Computed values

According to r2SCAN+U, AgCuScF6 (space group C2/c, no. 15) has a net magnetization of 0.11 μB per atom.
At the DFT (r2SCAN) level, KNa5H6 (space group C2/m, no. 12) shows a DOS effective mass m_d* of the conduction band of 0.85 mₑ, a N_c at 300 K of 2e+19 per cm³, a ΔE to next CB of 0.87 eV, a hole mass of 2.7 mₑ, a valence-band density-of-states effective mass of 6.0 mₑ and a valence-band effective DOS at 300 K of 3.7e+20 per cm³.
According to DFT (r2SCAN), CaCu3Sn4O12 (space group Im-3) has a bulk-to-shear modulus ratio of 2.11, a longitudinal elastic wave velocity (v_l) of 7.05 km s⁻¹, a shear wave velocity of 3.80 km s⁻¹, a Debye sound velocity v_D of 4.24 km s⁻¹, a θ_Debye of 564 K and a theoretical minimum κ_L of 1.6 W/m-K.
At the r2SCAN+rVV10 level, ThI2Cl2 (space group C2/m, no. 12) shows an average electron effective mass of 6.40 mₑ.
At the DFT (r2SCAN) level, Lu2HgS4 (space group Fd-3m, no. 227) shows a main component V_zz of the EFG tensor at Lu of -1.17 ×10²¹ V/m², an EFG asymmetry (Lu) of 0.00, a magnitude of the Lu quadrupole coupling constant of 98.8 MHz, a max. NQR freq. (Lu) of 21.2 MHz, a main component V_zz of the EFG tensor at Hg of 0.00 ×10²¹ V/m² and a main component V_zz of the EFG tensor at S of 7.89 ×10²¹ V/m².
At the DFT (r2SCAN) level, MnNi2Ge3 (space group Cmmm, no. 65) shows a magnitude of the Ni quadrupole coupling constant of 9.40 MHz and a max. NQR freq. (Ni) of 4.96 MHz.
At the DFT (r2SCAN) level, SrPd3As2 (space group C2/m) shows an electronic DOS at the Fermi energy of 0.47 per eV per atom.
At the DFT (r2SCAN) level, Y3Pd2Ge4 (space group C2/m, no. 12) shows an average QTAIM charge of Y of 1.68 e, an average QTAIM charge of Pd of -0.81 e and an average QTAIM charge of Ge of -0.85 e.
At the r2SCAN+rVV10 shifted to the HSE06 gap level, PbS3 (space group P21/m, no. 11) shows a theoretical absorption onset relative to the band gap of 0.10 eV, an absorption threshold for vertical transitions at α = 10 μm⁻¹ of 1.48 eV, an α at 589 nm (direct transitions only) of 29 per μm and a photovoltaic efficiency limit of a 0.5 μm film from direct optical transitions of 17.9 %.
At the hybrid DFT (HSE06) level, RbNb4Br11 (space group Pmma) shows a theoretical E_g^dir of 1.16 eV and a theoretical E_gap with SO coupling of 1.10 eV.
According to r2SCAN+U, CsRbMnF6 (space group F-43m, no. 216) has a magnetization of 0.21 T.
According to DFT (r2SCAN), Ag2ScF6 (space group Pnnm, no. 58) has a magnetization of 0.080 T and a spin polarization of the density of states at the Fermi level of -100 %.